DFT results

tetragonal Cd4Mg3Te8Zn (space group #119), at p = 0.5 GPa by HSE06@PBE -> theoretical bandgap energy 2.07 eV
hexagonal HfMoN2 (space group #187) by MACE-MPA-0 (machine-learned potential) (remark: doubtful: it relaxed to a cell whose proportions differ from the given one's by over 8%; without LO-TO splitting) -> ω_max(Γ) 439 1/cm
monoclinic GeO16Si6Sn (space group #5), ε_biax = -1% in the (010) plane by PBE+D3(BJ) -> mh* (harmonic average over directions) 2.977 m₀
α-Si2W by PBE+SOC -> near-Fermi-level density of states (DOS, window half-width ≈ 0.2 eV) 0.085 states/eV per atom
tetragonal GaInN2 (space group #115) by DFT-PBE -> frequency of the lowest Γ-point optical mode (negative values denote imaginary frequencies) 143.7 1/cm
ScInSi2O7 (space group C2), +2% uniaxial strain along [010] by DFT-PBE -> first-shell Si bond distance (max.) 1.657 Å, average transverse strain -0.638 %
tetragonal HfO4Sn (space group #113) by optB88-vdW -> mh* (harmonic average over directions) 1.780 m₀
monoclinic NiSi4Ti (space group #13) by DFT (LDA) -> theoretical bandgap energy 0.00 eV